| Crystal | Symmetry | System | Method | Result |
|---|---|---|---|---|
| Zr<sub>2</sub>Mo<sub>3</sub>Al | R-3m | - | r2SCAN | density 7.678 g/cm³; mean distance to the nearest neighbour 2.789 Å; lattice constant a 5.231 Å; lattice constant c 13.62 Å; mean distance from the Mo site to its 12 nearest neighbours 2.901 Å |
| Be2PN3 | Cmc21 | +0.75% uniaxial strain along [001] | optB86b-vdW | computed band gap 4.92 eV |
| CaClI | C2/m | - | SCAN | computed band gap 4.64 eV |
| HfTe | I4<sub>1</sub>md | - | optB88-vdW | energy of formation -0.67 eV per atom |